First-principles data

At the ωB97M-V/SMD//B3LYP-D4 with no outer waters level, [Fe(C₂H₇NO)(H₂O)₅]³⁺ in aqueous solution (octahedral, sextet, ligand bound by 1 alcohol O, protonated at amine N; ligand, in any protonation state: ethanolamine) shows a highest occupied MO energy of -10.856 eV, an E(LUMO) (may correspond to a diffuse state) of -1.420 eV, a Gibbs energy of solvation in a continuum solvent of -1812.8 kJ/mol and a dipole moment about the center of mass of 12.67 D.
According to ωB97M-V/SMD//B3LYP-D4 with no outer waters, [Ru(NH₃)(H₂O)₅]²⁺(aq) (octahedrally coordinated, singlet spin state) has a highest occupied MO energy of -8.259 eV, an E(LUMO) (may correspond to a diffuse state) of 0.355 eV, a Gibbs energy of solvation in a continuum solvent of -887.2 kJ/mol and a dipole moment about the center of mass of 0.39 D.
At the ωB97M-V/SMD//B3LYP-D4 with no outer waters level, the monocation [Ag(NH₃)₄]⁺ in water solution (tetrahedral configuration, multiplicity 1) shows a highest occupied MO energy of -9.162 eV, an E(LUMO) (may correspond to a diffuse state) of 0.694 eV, a Gibbs energy of solvation in a continuum solvent of -194.0 kJ/mol and a dipole moment about the center of mass of 0.06 D.
At the ωB97M-V/SMD//B3LYP-D4 with no outer waters level, [Au(NH₃)₃(H₂O)]³⁺ in aqueous solution (square planar, S = 0) shows a highest occupied MO energy of -13.596 eV, an E(LUMO) (may correspond to a diffuse state) of -1.971 eV, a Gibbs energy of solvation in a continuum solvent of -2001.7 kJ/mol and a dipole moment about the center of mass of 2.77 D.
At the ωB97M-V/SMD//B3LYP-D4 with no outer waters level, the monocation [Co(C₆H₅O₂)(H₂O)₄]⁺ in water solution (octahedral, quartet, ligand bound by 1 phenolic O and 1 phenolic OH, protonated at coordinated phenolic O; ligand, in any protonation state: catecholate) shows a highest occupied MO energy of -7.805 eV, an E(LUMO) (may correspond to a diffuse state) of 0.483 eV, a Gibbs energy of solvation in a continuum solvent of -342.1 kJ/mol and a dipole moment about the center of mass of 13.79 D.
At the ωB97M-V/SMD//B3LYP-D4 with no outer waters level, aqueous [TaO(C2H4NO2)2(OH)(H2O)] (distorted pentagonal bipyramidal, singlet, ligand bound by 2 amine N and 2 carboxyl O; ligand, in any protonation state: glycinate) shows a highest occupied MO energy of -10.425 eV, an E(LUMO) (may correspond to a diffuse state) of 0.717 eV, a Gibbs energy of solvation in a continuum solvent of -202.5 kJ/mol and a dipole moment of 8.82 D.
At the ωB97M-V/SMD//B3LYP-D4 with no outer waters level, [Ru(NH₃)₆]²⁺(aq) (octahedrally coordinated, singlet spin state) shows a highest occupied MO energy of -7.394 eV, an E(LUMO) (may correspond to a diffuse state) of 0.695 eV, a Gibbs energy of solvation in a continuum solvent of -780.0 kJ/mol and a dipole moment about the center of mass of 0.16 D.
At the ωB97M-V/SMD//B3LYP-D4 with no outer waters level, aqueous C3H3N2⁻ (singlet; ligand, in any protonation state: imidazole) shows a highest occupied MO energy of -7.769 eV, an E(LUMO) (may correspond to a diffuse state) of 1.489 eV, a Gibbs energy of solvation in a continuum solvent of -265.9 kJ/mol and a dipole moment about the center of mass of 1.73 D.
According to ωB97M-V/SMD//B3LYP-D4 with no outer waters, aqueous [Ga(N2H5)(OH)(H2O)4]³⁺ (octahedral, singlet, ligand bound by 1 amine N, protonated at amine N; ligand, in any protonation state: hydrazine) has a highest occupied MO energy of -11.517 eV, an E(LUMO) (may correspond to a diffuse state) of 0.135 eV, a Gibbs energy of solvation in a continuum solvent of -1925.2 kJ/mol and a dipole moment about the center of mass of 8.82 D.
At the ωB97M-V/SMD//B3LYP-D4 with no outer waters level, [WO₄]2- (solvent: water) (tetrahedral configuration, multiplicity 1) shows a highest occupied MO energy of -9.658 eV, an E(LUMO) (may correspond to a diffuse state) of 1.085 eV, a Gibbs energy of solvation in a continuum solvent of -933.3 kJ/mol and a dipole moment about the center of mass of 0.00 D.
According to ωB97M-V/SMD//B3LYP-D4 with no outer waters, aqueous [Ga(C6H4O2)(H2O)4]⁺ (octahedral, singlet, ligand bound by 2 phenolic O; ligand, in any protonation state: catecholate) has a highest occupied MO energy of -7.664 eV, an E(LUMO) (may correspond to a diffuse state) of 0.340 eV, a Gibbs energy of solvation in a continuum solvent of -425.0 kJ/mol and a dipole moment about the center of mass of 18.94 D.
According to ωB97M-V/SMD//B3LYP-D4 with no outer waters, the monocation [Sn(C₂H₄O₂)(OH)(H₂O)₂]⁺ in water solution (distorted seesaw, singlet, ligand bound by 1 carboxyl O, protonated at carboxyl O; ligand, in any protonation state: acetate) has a highest occupied MO energy of -9.893 eV, an E(LUMO) (may correspond to a diffuse state) of 0.540 eV, a Gibbs energy of solvation in a continuum solvent of -317.1 kJ/mol and a dipole moment about the center of mass of 9.78 D.